## orthorhombic In3Cu3Ag4 (space group Amm2)
PW91 results
average DOS within approximately ±0.2 eV of the Fermi level: 0.276 states/eV per atom

## orthorhombic AlB3N3Sb (space group Imm2)
MS2 results
hole effective mass (harmonic mean over directions): 0.517 m₀

## TaNbSe5 (space group I4mm)
PBEsol results
average DOS within approximately ±0.2 eV of the Fermi level: 0.523 states/eV per atom

## monoclinic AgMo3 (space group P2/m), +1.5% uniaxial strain parallel to [100]
LDA results
calculated band gap: 0.00 eV

## orthorhombic GaIn4P5 (space group Imm2), -3.6% uniaxial deformation along [001], cell otherwise fixed
LDA results
hole effective mass (harmonic mean over directions): 0.156 m₀

## rhombohedral TiSiC2 (space group R3m)
PBE results
enthalpy of formation: 0.24 eV atom⁻¹

## orthorhombic TiZrSi2 (space group Pmn21), -1% uniaxial strain parallel to [001]
PET-MAD-S 1.6 (machine-learned potential) results
volume: 16.2 Å³ per atom

## CoPdNi2Ge4 (space group Pm), -2.4% biaxial strain in the (001) plane
PBEsol results
volume: 13.4 Å³ per atom

## rhombohedral ZnHgSeTe (space group R3m), constrained to the CdZnSeTe lattice
PBEsol results
remark: without LO-TO splitting
ω_max(Γ): 184 cm^-1

## cubic ZnSe, +0.5% equibiaxial strain in (001)
PBEsol results
strain energy: 0.227 meV/atom
mean in-plane stress σ_∥ (positive = tensile): 0.390 GPa

## spinel Ni2CoO4 (space group Fd-3m)
SevenNet-l3i5 (machine-learned potential) results
volume: 10.7 Å³ per atom

## Zr2V2GeSi (space group P4mm)
PET-OMat-S (machine-learned potential) results
elastic stiffness coefficient c44: 90.59 GPa
isotropic Poisson ratio (VRH): 0.341